Calculated properties

Sr4Pt (space group Cmce, #64)
functional: r²SCAN+rVV10
spectral width of the indefinite-permittivity range: 0.00 eV
average interband ε₂ between 800 and 2500 nm: 31